Calculated properties

| Formula | Space group | Theory | Result |
|---|---|---|---|
| Ti6NiRh | I4/mmm | DFT (r2SCAN) | average Bader volume of Ti 13.9 Å3; average Bader volume of Ni 17.3 Å3; average Bader volume of Rh 22.1 Å3 |
| tetragonal Ga$_{3}$GeNi$_{4}$Sr$_{2}$ | P$\bar{4}$m2 | DFT (r2SCAN) | width of the energy range where the principal components of Re ε differ in sign 0.00 eV; mean imaginary dielectric constant ε₂ due to interband transitions at wavelengths of 800 to 2500 nm 39 |
| orthorhombic FeNb$_{4}$Te$_{4}$ | Pbam | r²SCAN+rVV10 | calculated energy gap including spin-orbit interaction 0.00 eV |
| orthorhombic CuInTe$_{3}$Zr | Cmcm | r²SCAN+rVV10 | heat of formation -0.62 eV per atom |
| rhombohedral GdGeOP | R$\bar{3}$m | r²SCAN+rVV10 shifted to the HSE06 gap | n$_{o}$(589 nm) 3.88; refractive index n$_{c}$ at 589 nm 3.31 |
| monoclinic B$_{2}$Cu$_{3}$H$_{3}$O$_{15}$P$_{3}$ | Cc | r²SCAN+U | energy above hull (E$_{hull}$) 5 meV/atom; calculated density 3.64 g/cm3 |
| Ni6Be5B | Cmmm | DFT (r2SCAN) | heat of formation -0.40 eV per atom |
| monoclinic C$_{17}$H$_{13}$NO$_{4}$Ti | P2$_{1}$ | r²SCAN+rVV10 shifted to the HSE06 gap | optical absorption edge at 1 μm⁻¹ (direct transitions only) 3.61 eV; calculated E$_{onset}$ − E$_{g}$ 0.00 eV; optical absorption edge at 10 μm⁻¹ (direct transitions only) 3.67 eV; linear absorption coefficient (direct transitions, 589 nm) 0.00 per μm; theoretical maximum power conversion efficiency of a 0.5 μm thick solar cell from direct absorption 0.9 % |
| K4AgZn3F12 | Im-3m | DFT (r2SCAN) | heat of formation -2.62 eV per atom |
| monoclinic C$_{7}$H$_{4}$IN | P2$_{1}$/c | r²SCAN+rVV10 shifted to the HSE06 gap | optical absorption edge at 1 μm⁻¹ (direct transitions only) 4.00 eV; calculated E$_{onset}$ − E$_{g}$ 0.06 eV; optical absorption edge at 10 μm⁻¹ (direct transitions only) 4.55 eV; linear absorption coefficient (direct transitions, 589 nm) 0.00 per μm; theoretical maximum power conversion efficiency of a 0.5 μm thick solar cell from direct absorption 0.0 % |
| Sr2Au2SbP | P-6m2 | r²SCAN+rVV10 | average Bader charge of Sr 1.47 e; average Bader charge of Au -0.78 e; average Bader charge of Sb -0.46 e; average Bader charge of P -0.91 e |
| monoclinic Cs$_{2}$Np$_{2}$O$_{7}$ | C2/m | r²SCAN+U | O 2p PDOS per atom integrated over occupied states 4.5; centre of gravity of the occupied O 2p states with respect to the top of the valence band -2.35 eV |